Computed values

Crystal  System  Theory  Remark  log10 of the unblocked reaction probability per gas-surface encounter at 300 °C (no blocking by the layer)
reaction MoH2Cp2* → MoHCp2* + H* on Si-terminated tetragonal MoSi2(112) precovered with 3.6 N(CH3)2 per nm²  lateral cell area: 1.65 nm²  harmonic transition-state theory on r²SCAN+rVV10//rev-vdW-DF2  the same calculation in rev-vdW-DF2 missed its lab check on clean surfaces' barriers; any barrier to entering the layer is left out; may be too fast, as any rise to the separated fragments isn't counted  -5.7